Calculated properties

Within r2SCAN, a freestanding NW (wire axis ∥ [100], D = 1.6 nm) of TiN (No. 225) (90 atoms/cell, cell formula Ti₄₅N₄₅, 300 K, I ∥ wire axis, site-projected within atomic spheres) is found to have a G_undercoordinated/G_total (ballistic) of 45.0 %.

A free-standing 0.62 nm thick (110) film of CoSi (P213) (12 atomic layers, both faces Si-terminated and cut 0.58 Å above the next Co/Si layer, with 3.7 F atoms/nm² adsorbed in an ordered layer on the top face, 300 K, current along [001], by projection on atomic spheres) was studied in r2SCAN (remark: magnetic here, unlike the bulk, perhaps spuriously; functionals differ widely on its moments; very sensitive to the Fermi level), where its layer-resolved ballistic conductance fraction (layer 6 from the top, Si plane) equals 1.3 %, its layer-resolved ballistic conductance fraction (layer 7 from the top, Si plane) equals 1.2 %, its fraction of the ballistic conductance carried by layer 8 from the top (Co/Si) equals 9.5 %, its layer-resolved ballistic conductance fraction (layer 9 from the top, Co plane) equals 7.8 %, its layer-resolved ballistic conductance fraction (layer 10 from the top, Co plane) equals 6.8 % and its fraction of the ballistic conductance carried by layer 11 from the top (Co/Si) equals 12.3 %.

A free-standing 0.39 nm thick (0001) film of Al3Ir (P63/mmc) (3 atomic layers, both faces Al-terminated and cut 1.32 Å above the next Al/Ir layer, 300 K, current along [11-20], by projection on atomic spheres) was studied in r2SCAN (remark: magnetic here, unlike the bulk, perhaps spuriously; another spin state competes), where its layer-resolved ballistic conductance fraction (layer 1 from the top, Al plane) equals 16.4 % and its fraction of the ballistic conductance carried by layer 2 from the top (Al/Ir) equals 67.3 %.

A free-standing 1.16 nm thick (101) film of Al3Hf (I4/mmm) (D022 structure, 13 atomic layers, both faces Al-terminated and cut 0.90 Å above the next Al layer, 300 K, current along [010], by projection on atomic spheres) was studied in r2SCAN (remark: partly reconstructed from the ideal cut), where its layer-resolved ballistic conductance fraction (layer 1 from the top, Al plane) equals 6.0 %, its layer-resolved ballistic conductance fraction (layer 2 from the top, Al plane) equals 2.2 %, its layer-resolved ballistic conductance fraction (layer 3 from the top, Hf plane) equals 23.1 %, its layer-resolved ballistic conductance fraction (layer 4 from the top, Al plane) equals 2.8 %, its layer-resolved ballistic conductance fraction (layer 5 from the top, Al plane) equals 2.7 % and its layer-resolved ballistic conductance fraction (layer 6 from the top, Al plane) equals 2.3 %.

A freestanding NW (wire axis ∥ [100], D = 0.74 nm) of TaN (No. 225) (18 atoms/cell, cell formula Ta₉N₉, 300 K, I ∥ wire axis, site-projected within atomic spheres) was studied in r2SCAN, where its G_undercoordinated/G_total (ballistic) equals 88.0 %.

Within r2SCAN, a freestanding (100) thin film (t = 1.22 nm) of PtAl (No. 198) (10-atomic-layer slab, both sides Al/Pt-terminated and cleaved 0.92 Å above the next Al/Pt plane, top side covered by an ordered Cl overlayer (4.2 atoms nm⁻²), at 300 K, current parallel to the more conductive in-plane <100> axis, atomic-sphere projection) is found to have a G_ads/G_total (ballistic, adsorbed Cl) of 2.1 %, a fraction of the ballistic conductance carried by layer 1 from the top (Al/Pt) of 11.1 %, a fraction of the ballistic conductance carried by layer 2 from the top (Al/Pt) of 12.7 %, a fraction of the ballistic conductance carried by layer 3 from the top (Al/Pt) of 9.3 %, a fraction of the ballistic conductance carried by layer 4 from the top (Al/Pt) of 8.8 % and a fraction of the ballistic conductance carried by layer 5 from the top (Al/Pt) of 7.9 %.

A free-standing 0.63 nm diameter [100] nanowire of Ta2Si (I4/mcm) (12 atoms per repeat, as Ta8Si4, 300 K, current along the wire, by projection on atomic spheres) was studied in r2SCAN (remark: magnetic here, unlike the bulk, perhaps spuriously), where its G_undercoordinated/G_total (ballistic) equals 100 %.

A free-standing 3.22 nm thick (010) film of ZrSi2 (Cmcm) (21 atomic layers, both faces Si-terminated and cut 2.14 Å above the next Zr layer, 300 K, current along [001], by projection on atomic spheres) was studied in r2SCAN, where its layer-resolved ballistic conductance fraction (layer 19 from the top, Si plane) equals 1.7 %, its layer-resolved ballistic conductance fraction (layer 20 from the top, Zr plane) equals 10.9 % and its layer-resolved ballistic conductance fraction (layer 21 from the top, Si plane) equals 12.3 %.

A freestanding (001) thin film (t = 1.89 nm) of Pt₂Si (No. 139) (13 atomic layers thick, Si-terminated top and bottom, current in the [010] direction at 300 K, site-projected within atomic spheres) was studied in r2SCAN, where its layer-resolved ballistic conductance fraction (layer 7 from the top, Si plane) equals 1.3 %.